DFT results

| compound | symmetry | system | theory | remark | result |
|---|---|---|---|---|---|
| Rb5Mn2O8(O2)2 | P-1 | - | r2SCAN | - | enthalpy of formation -1.46 eV per atom |
| K5Li3Ba4Mg4H24 | R3m | - | r2SCAN | - | magnetic moment per atom 0.00 μB per atom |
| ThSn2O4 | I4/mmm | - | r²SCAN+rVV10 | - | compression modulus 64 GPa |
| Sc3In2Te6 | C2/m | - | r²SCAN+rVV10 | - | magnetic moment per atom 0.00 μB per atom |
| SmPaO4 | Fd-3m | - | HSE06 | 4f levels left out | calculated direct band gap 4.51 eV |
| CaInI3 | Pnma | - | HSE06 | - | calculated band gap 3.64 eV |
| Na8GdGa4AlGe6O24(BH4)2 | P-4 | - | r2SCAN | the magnetic order is undecided | magnetic moment per atom 0.13 μB per atom |
| HfS3 | P21/m | P_S defect | the study of a defect (r²SCAN+rVV10, against HSE06's band edges) | - | mid-gap defect formation energy in the most favourable chemical-potential limit 2.10 eV |
| BaSr2Nb6F20 | P21/m | - | r2SCAN | - | enthalpy of formation -3.30 eV per atom |
| CsTa8Ga2Sb4 | P4/mmm | - | r2SCAN | - | enthalpy of formation -0.21 eV per atom |
| Ti3TaC4 | Pm-3m | - | r²SCAN, with faces that a learned potential relaxed and DFT didn't | - | E_form of a 5 nm particle from MLFF-relaxed slabs not re-relaxed in DFT -0.758 eV per atom |
| TaSi2N4 | P63/mmc | - | r2SCAN | - | density 6.44 g/cm3; energy relative to competing phases 104 meV atom⁻¹; cohesive energy 6.38 eV per atom |
| InSbO4 | P4/m | - | PBEsol | - | shear modulus of elasticity 29 GPa; Young's modulus 78 GPa |
| TbFeB4 | Pbam | - | r2SCAN | - | average volume per atom 9.6 A^3/atom |
| La3Ni8P8 (001) surface | P4/mmm | - | r2SCAN | on (001), next to P | r2SCAN final-state (FS) energy of H2S split into neighbouring adsorbates -0.76 eV |
| WTeSe | P-6m2 | - | r²SCAN+rVV10 | - | average volume per atom 23.0 A^3/atom |